First-principles data

We ran RPBE//r2SCAN+rVV10 on the reaction Sc(C2H5)* + F* + Zn(C2H5)2(g) → Sc(C2H5)2* + ZnF(C2H5)(g) at a top Sc atom (originally bonded to 5 F) on ScF3(100) at its fivefold site (1.62 nm² cell) (remark: not checked against measurements; includes a rearrangement of the surface) and found that its reaction energy of the ligand's uptake is 2.01 eV. When Y at the Σ17 (530)[001] symmetric tilt grain boundary in bcc Mo (one solute atom per 0.87 nm²) is calculated with PBEsol (remark: the same calculation in r2SCAN missed its lab check), the segregation energy from a substitutional site in bulk Mo (negative if bound) (most stable site) is -1.26 eV. When hydrolysis of Si(CH₃)(OH)₂–NHSiH₃ (a cluster mimicking SiCN) at the Si–N bond promoted by NH₃(aq) (1 M etchant, 3 more waters treated explicitly, associative channel, distinct from the lowest-lying path found) is calculated with ωB97M-V/SMD//B3LYP-D4 (remark: this method missed its lab check; ωB97M-V's Si-N barriers are far below those from measured etch rates), the Gibbs energy barrier at 25 °C (largest rise from the reactants or any minimum reached first) is 86.4 kJ/mol. When the reaction La(dmae)* + Cl* + Hdmae(g) → La(dmae)2* + HCl(g) (dmae = 2-dimethylaminoethoxide) at a top La atom (originally bonded to 8 Cl) on (101̄0)-oriented LaCl₃ surface (1.96 nm^2 surface supercell) is calculated with rev-vdW-DF2//r2SCAN+rVV10 (remark: not checked against measurements), the reaction energy of the ligand's uptake is -0.01 eV. We ran PBEsol on HSE06 geometries on Se on Si's site next to interstitial F in diamond cubic Si (Fd-3m) (charge 0, spin 1/2, about Cs symmetry, nucleus: Si with 4 Si at 2.34 to 2.36 Å, 5.79 Å from the atom with the most spin, mean of 2 alike) (remark: probably depends on the cell's size; sensitive to the k-mesh) and found that its net spin on the atom (in its Voronoi cell) is 0.004 electrons. When Ni₂Al₃ (P3̄m1) (Ni2Al3-type (D5₁₃), relaxed shear on (0001) along [1̄21̄0]) is calculated with r2SCAN (remark: this method missed its lab check; the indices depend on the axes' setting, which may be turned 180° about c from the usual one), the ideal shear strength (first peak of the true stress) is 15.6 GPa and the ratio of the ideal strength to the shear modulus is 0.151. We ran ωB97M-V/SMD//B3LYP-D4 on the aqueous cleavage of the Ti-O bond of Ti(OH)3-OTi(OH)3 (a cluster model of TiO2) by HF2⁻ (1 further explicit water, etchant at 1 mol/L, a path on which the metal first binds the new group) (remark: this method missed its lab check; includes the metal's uptake of water; the metal may hold too few waters; with so few waters the separated reactants lie too high, so the etchant seems too reactive; forms with a further bridge, which can be much lower, were left out) and found that its electronic energy of the reactant complex relative to the separated reactants is -70.3 kJ/mol, its electronic energy of the first transition state relative to the separated reactants (Ti-F forms) is -63.5 kJ/mol, its electronic energy of the first intermediate relative to the separated reactants (with the bond whole and a new group other than water on the metal) is -100.8 kJ/mol, its electronic energy of the second transition state relative to the separated reactants (Ti-F forms) is -103.6 kJ/mol, its electronic energy of the second intermediate relative to the separated reactants (with the bond whole and a new group other than water on the metal) is -137.4 kJ/mol and its electronic energy of the third transition state relative to the separated reactants (Ti-O breaks) is -101.2 kJ/mol. We ran PBEsol on HSE06 geometries on Ca(Ga)–Ge(Ga) in α-GaN (charge +1, spin 1/2, about C1 symmetry, nucleus: Ga with 4 N at 1.92 to 1.98 Å, 1.98 Å from the atom with the most spin) (remark: the isotropic part lacks core polarization) and found that its isotropic ⁶⁹Ga hyperfine coupling a is -54.0 MHz and its axial ⁶⁹Ga hyperfine coupling b (A∥ = a + 2b) is -2.05 MHz. We ran LAK on r2SCAN geometries on an O atom (bonded to 2 In and 1 Ga; 2.42 Å from the defect) at an O vacancy with two H 3.6 and 3.9 Å away (charge +2; as one H on metal and a hydroxyl; the missing O was bonded to 1 In and 3 Zn; the metals nearest to the vacant site are Zn at 1.7 Å, Zn at 2.2 Å, Zn at 2.2 Å, In at 2.5 Å and Zn at 3.0 Å) in a-InGaZnO (In:Ga:Zn = 2:1:3) (remark: such values missed their lab check; a learned potential made the glass) and found that its quadrupole coupling C_Q of ¹⁷O is 4.60 MHz. When an O atom (bonded to 1 Ga and 3 Zn; 3.32 Å from the defect) at an O vacancy (charge 0; the missing O was bonded to 1 Ga and 2 Zn; nearest metals Zn at 1.4 Å, Ga at 1.7 Å, Zn at 1.9 Å, Ga at 3.1 Å and Ga at 3.4 Å) in amorphous Ga-Zn oxide (Ga:Zn = 1:1) is calculated with LAK on r2SCAN geometries (remark: such values missed their lab check; a learned potential made the glass; the sign means little, as η is near 1), the quadrupole coupling C_Q of ¹⁷O is -2.15 MHz. When a Zn atom (bonded to 4 O; to 5 O without the defect; 3.70 Å from the defect) at an O vacancy holding two H (charge 0; as two H on metals; the missing O was bonded to 2 In and 2 Zn; nearest metals In at 2.0 Å, Zn at 2.0 Å, Zn at 2.2 Å, In at 2.7 Å and Ga at 3.3 Å) in amorphous InGaZnO4 (cooled at 3 K/ps) is calculated with HSE06 on r2SCAN geometries (remark: such values missed their lab check; a learned potential made the glass), the quadrupole coupling C_Q of ⁶⁷Zn is 30.1 MHz. When the recoil ejection of AlF from the surface of fluorinated α-Al2O3(0001), with 15.3 bridging F per nm², then modified (O replaced by 2 F: 2.2 per nm²) (kick along the outward normal to the group AlF as a whole, which has 4 Al-F bonds to the surface and whose Al lies 1.34 Å below the highest atom, 1.37 nm² cell at 0 K, one trajectory after a recoil of 13.36 eV, the departing fragment being the kicked atoms with any ligands that hung on them, less any that have broken away) is calculated with r2SCAN molecular dynamics, the magnetic moment within the departing fragment's atomic spheres (at 7.25 fs) is 0.00 μB, the magnetic moment within the departing fragment's atomic spheres (at 14.82 fs) is 0.00 μB, the magnetic moment within the departing fragment's atomic spheres (at 23.25 fs) is 0.00 μB, the magnetic moment within the departing fragment's atomic spheres (at 35.69 fs) is 0.00 μB, the magnetic moment within the departing fragment's atomic spheres (at 48.05 fs) is 0.00 μB and the magnetic moment within the departing fragment's atomic spheres (at 61.67 fs) is 0.00 μB. We ran DD-r2SCAN on Si(Hf)–Si(Hf) in m-HfO₂ (most stable geometry for each charge state) (remark: not checked against measurements) and found that its relaxation volume (charge +1, Fermi level at the valence band top) is -2.0 Å³ and its relaxation volume (charge +1, Fermi level at the conduction band bottom) is -0.8 Å³. When an individual Mn adatom on Au(111) at +1.5% (tensile) in-plane biaxial strain is calculated with RPBE (remark: the same calculation in r2SCAN+rVV10 missed its lab check on metal adatoms), the adsorption energy from the free atom (negative if bound) is -2.264 eV. When one fluorine atom introduced into the amorphous W₂N structure (one simulation cell, energetically preferred site, four W atoms at 2.14, 2.19, 2.46 and 2.70 Å, ZPE neglected) is calculated with RPBE on rescaled r2SCAN geometries (remark: not checked against measurements; a cell of the glass isn't fully settled; a most stable site has a host atom moved to another place, and a lower one may have been missed; a learned potential made the glass), the solution energy at the most stable site (per atom, from F2 gas) is -2.73 eV. We ran PW6B95-D3(BJ)//ωB97X-D3(BJ) on the reactant complex of the gas-phase abstraction Rh(C2H4)2(acac) + Br → Rh(CH3C(O)CHC(CH2)O)(C2H4)2 + HBr (doublet; acac: acetylacetonate) (remark: not checked against measurements) and found that its enthalpy at 298 K relative to the separated reactants is -135.5 kJ/mol. When a single Co adatom on Co(0001) with Ga in a quarter of its top layer is calculated with transition-state theory on r2SCAN+rVV10 with RPBE's prefactor (remark: not checked against measurements; the added element's arrangement is assumed), the rate per path of hopping in the easiest direction (25 °C) is 7800 s⁻¹, the rate per path of hopping in the easiest direction (100 °C) is 410000 s⁻¹, the rate per path of hopping in the easiest direction (250 °C) is 3.7e+07 s⁻¹ and the rate per path of hopping in the easiest direction (400 °C) is 4.5e+08 s⁻¹. When an In atom (bonded to 5 O; 2.69 Å from the defect) at an O vacancy holding one H (charge -1; as H on metal; the missing O was bonded to 3 In and 1 Zn; nearest metals In at 1.6 Å, In at 2.0 Å, Zn at 2.1 Å, In at 2.7 Å and In at 3.4 Å) in a-InGaZnO (In:Ga:Zn = 5:1:3) is calculated with HSE06 on r2SCAN geometries (remark: such values missed their lab check, which had only other elements; a learned potential made the glass; it may ionize in a larger cell; metals trap two of the electrons, and in HSE06 such forms are almost never as stable as charge +1), the quadrupole coupling C_Q of ¹¹⁵In is -187 MHz. When the gas-phase reaction between HfF₄ and SiF₂ yielding the insertion product Hf(SiF₃)F₃ is calculated with CCSD(T)//ωB97X-D3(BJ) (remark: the same calculation in ωB97M-V missed its lab check on transition metals' reaction enthalpies; a species has a lower isomer), the reaction enthalpy at 298 K is -57.8 kJ/mol. We ran r2SCAN-D4//ωB97X-D3(BJ) on the gas-phase oxygen transfer Ir(Me-amd)(CO) + N2O → IrO(Me-amd)(CO) + N2 (Me-amd: N,N'-dimethylacetamidinate) (remark: the same calculation in ωB97M-V missed its lab check on activation energies; strong spin-orbit coupling is left out; a far lower saddle may exist) and found that its activation enthalpy at 298 K (from separated reactants, triplet path) is 30.0 kJ/mol. We ran HSE06+D3(BJ)//r2SCAN+rVV10 on a lone Mg adatom on bare anatase TiO₂(101) (remark: the same calculation in r2SCAN+rVV10 missed its lab check on metal adatoms; the adatom is metastable, as it's lower once it enters or rearranges the surface; it lies within the top layers, so is no ordinary adatom; the program warned about an electronic state) and found that its adsorption energy from the free atom (negative if bound) is -2.587 eV. We ran rev-vdW-DF2 on the band of the wag of H bonded to B and Ru (the higher in wavenumber of 2 such; one mode per cell) at the reacting site after the step BH3 → BH2* + H* on bare Ru(0001) (1.0 nm² cell) (remark: not checked against measurements; the product may have lower forms) and found that its infrared intensity (per cell, field normal to the surface) is 0.1 km/mol. When Si–O bond cleavage in SiF₃-OSi(OH)₃ (a cluster model of SiO₂) by HF₂⁻ in aqueous solution (no further explicit waters, etchant at 1 mol/L, associative path) is calculated with DLPNO-CCSD(T)/CBS//B3LYP-D4 plus ωB97M-V/SMD solvation (remark: this method missed its lab check; with so few waters the separated reactants lie too high, so the etchant seems too reactive), the Gibbs energy of the product complex relative to the separated reactants (25 °C) is -55.1 kJ/mol. We ran r2SCAN on Na(Mg)–Va(O) in MgO (Fm3̄m) (charge -1, atom: Mg with 5 O at 2.12 Å, 2.1 Å from the defect) (remark: leaves out electrons in basins with no nucleus) and found that its Bader charge of Mg (ground state) is 1.62 e and its change in the Bader charge of Mg (from the perfect crystal) is -0.05 e.